According to r2SCAN + transition-state theory, a-In-Si-O (In:Si = 14:1) containing an H_i defect (sample #5, 152 atoms) (remark: a learned potential made the glass; the activation energy is too high, to judge by measurements on In-Ga-Zn oxides) has an Arrhenius activation energy of the defect diffusivity (q = +1, 100–400 °C) of 1.31 eV and a log10 of the diffusion pre-exponential factor D0 in cm²/s, charge state +1, 100 to 400 °C of -1.8. According to r2SCAN+rVV10, the reaction O-WCl4* + H2O2 → O-WCl3(OOH)* + HCl (co-reactant's ligand exchange; following O-H* + WCl5 → O-WCl4* + HCl; the grafted W is bonded to one O and one OH of the surface) on α-cristobalite SiO2(101) with 4.9 single silanols per nm² (1.63 nm² cell) has a ZPE shift of the initial-state adsorption energy (before reaction) of 0.06 eV and a ΔE_ZPE of the overall reaction, from separated reactants to separated products of -0.15 eV. According to harmonic transition-state theory on r2SCAN+rVV10//rev-vdW-DF2, the reaction MoO(OH)I2* → MoO2I2* + H* on Mo(111) (remark: the same calculation in rev-vdW-DF2 missed its lab check on barriers; a bond is so stretched that an adsorbate may be little more than its pieces) has a log10 of the backward rate constant in site⁻¹ s⁻¹ at 300 °C and unit coverages of -4.2. At the DFT-HSE06 level, Sr on Zr's site next to a vacancy of O in monoclinic ZrO2 in P21/c (charge -1, spin 1/2, on the O site with 3 Zr at a mean 2.09 Å, about C1 symmetry, nucleus: Sr with 6 O at 2.29 to 2.53 Å, part of the defect, 3.78 Å from the atom with the most spin) shows a f-projected spin magnetization within the atom's PAW sphere of 0.002 electrons.